Simulation summary

LaIr (10-10) surface (P6_3/mmc), 3.8 Å thick film / r²SCAN+SOC / near-Fermi-level density of states (DOS, window half-width ≈ 0.2 eV) 0.772 states/eV per atom
TaCo2Ni (P4/mmm), neutral antisite Co on the Ni sublattice (Co_Ni), relative to the pure elements, supercell of 32 atoms / optPBE-vdW (remark: doubtful: it includes the strain energy of another functional's geometry) / formation energy E_f 0.12 eV
V4Cr5 (110) surface (I4/mmm), 18.3 Å thick film / HISS (remark: doubtful: it includes the strain energy of another functional's geometry) / surface energy 3.33 J m-2
Sc3Sb2Te, (010) film, about 12 Å thick ({110} on the underlying cubic axes), with Bi for the outermost Sb / PBEsol / avg. NN distance r_NN 2.867 angstrom / distance between the outermost atomic planes 10.94 angstrom / distance from a substituted site to the nearest host atom in the film 2.963 angstrom
Ir3Si (I4/mcm), Bi atom occupying a Si lattice site (Bi_Si), 25% Bi-doped / rVV10 (remark: doubtful: the average over energy may be far from the value at the Fermi level itself, and can even change the other way) / near-Fermi-level density of states (DOS, window half-width ≈ 0.4 eV) 0.589 states/eV per atom
Zr3IrN (Cmcm), neutral Zr vacancy (14-fold site), 30-atom cell, from the pure elements / HSE06 (remark: doubtful: it includes the strain energy of another functional's geometry) / formation energy E_f 4.59 eV
Ti2PSe2 (R-3m), sheet, 1 layer / r²SCAN+rVV10 / work function φ 5.44 eV
MgFe2 (10-10) surface (P6_3/mmc), 4.1 Å thick film / MGGAC / work function φ 3.90 eV
ordered BaSb0.5As0.5 (Cm) / vdW-DF-cx / near-Fermi-level density of states (DOS, window half-width ≈ 0.4 eV) 0.233 states/eV per atom
Ba2InO3Br (100) surface (P4/nmm), 8.5 Å thick film / N12-SX / calculated band gap 2.57 eV
ScAsSe (001) surface (Pnma), 9.0 Å thick film / PET-OMAD-S (machine-learned potential) / surface energy 0.84 J m-2
TaNbCrRu (110) surface (P4mm), 6.6 Å thick film / HSE06 / net spin moment 0.46 μ_B/atom
cesium tetrachloroaluminate (100) surface (Pnma), 17.5 Å thick film / r²SCAN+rVV10 / ionization potential (IP) 7.17 eV
ScGeSb3Te7 (P3m1), neutral missing Te atom (v_Te) (site 7 of 7), relative to the pure elements, supercell of 36 atoms / r2SCAN (remark: doubtful: it includes the strain energy of another functional's geometry) / formation energy E_f 1.49 eV
trirutile nickel tantalate (001) surface, 13.5 Å thick film / PBEsol / net spin moment 0.22 μ_B/atom
CoNi2Cu (P4/mmm) / PBEsol / lowest optical phonon frequency at Γ (imaginary shown as negative) 152.6 1/cm
VOF2 (Pnn2), N substituting for O, 1 in 8 / HSE06 (remark: doubtful) / calculated widest band gap in the vicinity of the Fermi level 3.290 eV
TiCo (100) surface (Pnma), 13.0 Å thick film / MACE-MPA-0 (machine-learned potential) / surface energy 2.29 J m-2
A15 Mo3Pt (Pm-3n), Pb atom occupying a Pt lattice site (Pb_Pt), 1/8 substitution / r2SCAN / near-Fermi-level density of states (DOS, window half-width ≈ 0.4 eV) 0.926 states/eV per atom
Pd12In3Sn (P4/mmm), Cd atom occupying an In lattice site (Cd_In) (site 1 of 2), 1/6 substitution / r2SCAN / a 4.003 angstrom / lattice constant c 15.96 angstrom / mean distance between the dopant and its 12 nearest neighbours 2.833 angstrom / relative variation of the volume per atom -0.073 %
B2 IrAl, Mo atom occupying an Al lattice site (Mo_Al), 1/16 substitution / HSE06 / near-Fermi-level density of states (DOS, window half-width ≈ 0.4 eV) 0.245 states/eV per atom / spin polarisation near the Fermi level 30.83 % / total spin moment m_s of the cell 3.136 μ_B / maximum local spin moment 1.759 μ_B
YAu (100) surface (Cmcm), 9.2 Å thick film / HSE06 / work function φ 3.13 eV
PbCdBr2I2 (C2/m) / r²SCAN+D3(BJ) / average interlayer spacing 6.653 angstrom
InGa3P2As2 (010) surface (Cm), 6.0 Å thick film / HSE06@PBE / calculated band gap 1.02 eV
BaFeO3 (Pm-3m), Co atom occupying a Fe lattice site (Co_Fe), 12.5% Co-doped / PBEsol / a 3.889 angstrom / mean distance between the dopant and its 6 nearest neighbours 1.981 angstrom / relative variation of the volume per atom 0.314 %
Hf10In3Sb3 (P-62m), neutral C interstitial, 32-atom cell, from the pure elements / r2SCAN / formation energy E_f -2.75 eV
In5P2AsSb2 (100) surface (Imm2), 4.4 Å thick film / PBEsol / ionization potential (IP) 5.10 eV
Cd2Zn3S5 (Cm), (010) surface, 3.9 Å film / HSE06 / electron affinity 3.21 eV
Pd2AuAl (P4/mmm), Cd atom occupying a Pd lattice site (Cd_Pd), 1/16 substitution / PBEsol / near-Fermi-level density of states (DOS, window half-width ≈ 0.4 eV) 0.325 states/eV per atom
Na2PbMnCl6 (R3), neutral Na vacancy (site 1 of 2), 30-atom cell / PBEsol / total spin moment m_s of the cell 14 μ_B / maximum local spin moment 4.402 μ_B
HfIrGa5 (P4/mmm) / rVV10 / near-Fermi-level density of states (DOS, window half-width ≈ 0.4 eV) 0.373 states/eV per atom
PdAg (P-6m2), (11-20) surface, 5.6 Å film / r2SCAN / work function φ 4.62 eV